First-principles data

| crystal | space group | system | functional | work function [eV] |
|---|---|---|---|---|
| (11-20) Pd3AuSn6 surface | R-3m | thickness t = 4.4 Å | HSE06 | 4.38 |